Simulation summary

formula; case; theory; remark; result
a free-standing (001) film of 6 cation layers cut from polar orthorhombic (Pca21) HfO2; polar axis c, with 1 × (O replaced by N on the positive face and H⁺ added on the negative face) per 26 Å² cell; HSE06 on r2SCAN+rVV10 geometries; "not checked against measurements; rough, as the bare film leaves this phase"; reaction energy per pair of surface charges added to the bare film, consuming NH₃ and releasing H₂O (negative = favorable) 3.108 eV
a free-standing (001) film of 6 cation layers cut from non-polar orthorhombic (Pbcn) ZrO2; indexed on a 5.0 × 5.6 × 5.2 Å cell, with 1 H2O taken up on each face per 28 Å² cell; r2SCAN on r2SCAN+rVV10 geometries; "the same calculation in r2SCAN+rVV10 missed its lab check; the Pbcn crystal isn't quite a minimum; it may have no barrier to the lower form; rough, as the bare film leaves this phase; only metastable"; adsorption energy per H₂O relative to the bare film (negative if favorable) -1.349 eV
a free-standing (011) film of 8 cation layers cut from polar orthorhombic (Pca21) Hf0.5Zr0.5O2; polar axis c, Hf and Zr in alternate planes, with 1 × (Cl⁻ added on the positive face and H⁺ added on the negative face) per 37 Å² cell; one-shot HSE06 on r2SCAN+rVV10 orbitals and geometries; "not checked against measurements; rough, as the bare film leaves this phase"; ΔE_rxn per pair of charges added to the faces (clean-slab reference, HCl consumed, exothermic if negative) -1.185 eV